cubic TiAgCuSn (F-43m), lattice fixed to that of TiRhCuSn; LDA (remark: doubtful); mean density of states in a window of roughly ±0.2 eV centred on EF 0.919 states/eV per atom; average vF 2.441 10⁵ m/s; maximum site-projected spin moment 0.000 μB
tetragonal CaPdGa2Si (I4mm); HSE06; mean density of states in a window of roughly ±0.2 eV centred on EF 0.203 states/eV per atom
TiZnAl2 (I4/mmm); BEEF-vdW; mean density of states in a window of roughly ±0.2 eV centred on EF 0.843 states/eV per atom; average vF 3.712 10⁵ m/s; unscreened plasma energy averaged over polarisation directions 4.703 eV; intraband plasma frequency ωp (E ∥ ab) 4.718 eV; Drude plasma energy ħω_p along the c axis 4.672 eV; orientationally averaged ρλ figure of merit 9.555 10⁻¹⁶ Ω m²
cubic IrPdCuAl (F-43m), +1% uniaxial strain parallel to [110]; r2SCAN; mean density of states in a window of roughly ±0.2 eV centred on EF 0.355 states/eV per atom; average vF 5.739 10⁵ m/s; strain energy 0.902 meV/atom; uniaxial normal stress (compression negative) 2.213 GPa
BaPdAlGa (R3m), on the lattice of BaPdZnGa; SCAN+rVV10; mean density of states in a window of roughly ±0.2 eV centred on EF 0.686 states/eV per atom; average vF 3.829 10⁵ m/s
SrLa2Hg3 (P4/mmm), +4.5% shear strain between [100] and [001]; vdW-DF3-opt1; mean density of states in a window of roughly ±0.2 eV centred on EF 1.010 states/eV per atom; strain energy 4.609 meV/atom; τ_shear 1.121 GPa
tetragonal LuGeS (P4/nmm); HSE06; mean density of states in a window of roughly ±0.2 eV centred on EF 0.246 states/eV per atom
monoclinic Pb5Si3 (Cm), lattice fixed to that of Sn5Si3; PBEsol; mean density of states in a window of roughly ±0.2 eV centred on EF 0.127 states/eV per atom
rutile molybdenum(IV) oxide (P4_2/mnm), shear strain of +1.2% between the [110] and [001] directions; HSE06; mean density of states in a window of roughly ±0.2 eV centred on EF 0.074 states/eV per atom; spin polarization near the Fermi level 100 %; maximum site-projected spin moment 1.354 μB; strain energy 0.532 meV/atom; τ_shear 1.270 GPa
GaS (P63/mmc); r²SCAN+rVV10; mean density of states in a window of roughly ±0.2 eV centred on EF 0.267 states/eV per atom; average vF 8.763 10⁵ m/s; relative energy E_rel (reference: R3m structure) 364.7 meV/atom
tetragonal TaVWRu (P4mm), -4.5% uniaxial strain parallel to [110]; MS0; mean density of states in a window of roughly ±0.2 eV centred on EF 0.407 states/eV per atom; average vF 3.791 10⁵ m/s; strain energy 29.80 meV/atom; uniaxial normal stress (compression negative) -13.76 GPa
tetragonal Co2PtPdSi2 (P4mm), +2.25% uniaxial strain parallel to [110]; vdW-DF-cx; mean density of states in a window of roughly ±0.2 eV centred on EF 0.787 states/eV per atom; strain energy 4.434 meV/atom; uniaxial normal stress (compression negative) 4.879 GPa
trigonal TiMoS2Te2 (P3m1), shear strain of +1.5% between the [11-20] and [0001] directions; rev-vdW-DF2; mean density of states in a window of roughly ±0.2 eV centred on EF 0.382 states/eV per atom
RuSn2 (I4/mcm), -1% biaxial strain in the (110) plane; HSE06; mean density of states in a window of roughly ±0.2 eV centred on EF 0.459 states/eV per atom; strain energy 3.438 meV/atom; average in-plane stress (σxx + σyy)/2 (tensile > 0) -2.841 GPa
tetragonal AgNi2Ga (P4/mmm), lattice fixed to that of PdNi2Ga; TM; mean density of states in a window of roughly ±0.2 eV centred on EF 0.360 states/eV per atom; average vF 3.255 10⁵ m/s; maximum site-projected spin moment 0.000 μB
rhombohedral Ir4Ni (R-3m), -3% biaxial strain parallel to (0001), zero out-of-plane strain; r2SCAN; mean density of states in a window of roughly ±0.2 eV centred on EF 1.030 states/eV per atom; strain energy 73.59 meV/atom; average in-plane stress (σxx + σyy)/2 (tensile > 0) -31.64 GPa
hexagonal HfCoP (P-62m), lattice fixed to that of NbCoP; TPSS; mean density of states in a window of roughly ±0.2 eV centred on EF 0.586 states/eV per atom
tetragonal Ti2Ag (I4/mmm); LAK; mean density of states in a window of roughly ±0.2 eV centred on EF 0.596 states/eV per atom; average vF 3.713 10⁵ m/s
tetragonal ordered RuGa0.5Al0.5 (P4/mmm); PBEsol; mean density of states in a window of roughly ±0.2 eV centred on EF 0.815 states/eV per atom; average vF 4.594 10⁵ m/s; Voigt–Reuss–Hill shear modulus 111.2 GPa; VRH Young's modulus 286.4 GPa; C11 338.5 GPa; C12 169.3 GPa
Zr4AgGa (I422), -2.4% uniaxial strain along [100], other dimensions held; HSE06; mean density of states in a window of roughly ±0.2 eV centred on EF 0.759 states/eV per atom
MgAgZn2 (P4/mmm); HISS; mean density of states in a window of roughly ±0.2 eV centred on EF 0.259 states/eV per atom; average vF 13.09 10⁵ m/s
monoclinic In5N2AsSb2 (Cm); HSE06; mean density of states in a window of roughly ±0.2 eV centred on EF 0.101 states/eV per atom
hexagonal Zr2CdZn6 (P6/mmm); HSE06; mean density of states in a window of roughly ±0.2 eV centred on EF 0.380 states/eV per atom
trigonal Li2GeSTe2 (P3m1); MGGAC; mean density of states in a window of roughly ±0.2 eV centred on EF 0.454 states/eV per atom
cubic CdRhPdZn (F-43m); PBEsol; mean density of states in a window of roughly ±0.2 eV centred on EF 0.235 states/eV per atom; average vF 7.627 10⁵ m/s
A15 Ti3Ir; r²SCAN+SOC; mean density of states in a window of roughly ±0.2 eV centred on EF 1.249 states/eV per atom
trigonal PdIr2Si2 (P-3m1); vdW-DF-cx; mean density of states in a window of roughly ±0.2 eV centred on EF 0.561 states/eV per atom
V2Nb3N5 (P-6m2), on the lattice of Ta2Nb3N5; LDA; mean density of states in a window of roughly ±0.2 eV centred on EF 0.174 states/eV per atom
ZrNb2W (P4/mmm); r2SCAN; mean density of states in a window of roughly ±0.2 eV centred on EF 1.280 states/eV per atom; average vF 4.139 10⁵ m/s; unscreened plasma energy averaged over polarisation directions 6.244 eV; intraband plasma frequency ωp (E ∥ ab) 6.694 eV; Drude plasma energy ħω_p along the c axis 5.228 eV; orientationally averaged ρλ figure of merit 6.305 10⁻¹⁶ Ω m²
tetragonal germanium(IV) selenide (P4_2/mnm); SOGGA11; mean density of states in a window of roughly ±0.2 eV centred on EF 0.398 states/eV per atom
tetragonal TiNbZn2 (P4/mmm), +1% uniaxial strain parallel to [100]; r2SCAN; mean density of states in a window of roughly ±0.2 eV centred on EF 0.616 states/eV per atom; average vF 4.165 10⁵ m/s; strain energy 0.626 meV/atom; uniaxial normal stress (compression negative) 1.318 GPa
tetragonal Ir2MgAl (P4/mmm); PBEsol+SOC; mean density of states in a window of roughly ±0.2 eV centred on EF 0.407 states/eV per atom